| Formula | Case | Functional | Remark | IR intensity per cell from the dynamic dipole normal to the surface [km/mol] |
|---|---|---|---|---|
| OH-terminated α-cristobalite SiO2(101) with 4.9 single Si-OH groups per nm² | band of the umbrella of CH3 bonded to Si (3 modes per cell) at the reacting site before the step O-SiMe3* + MgCp2 → O-Mg(C5H5)* + Si(C5H5)Me3 (earlier: SiMe3(NMe2) binds at O-H and loses NMe2 as HNMe2), 1.6 nm² cell | rev-vdW-DF2 | not checked against measurements | 16 |